Calculated properties

TmCu4Al8 (space group I4/mmm) | DFT-r2SCAN | states at the Fermi level per eV per atom of its element (Tm 5d): 0.55 | states at the Fermi level per eV per atom of its element (Cu 3d): 0.070 | states at the Fermi level per eV per atom of its element (Al 3p): 0.18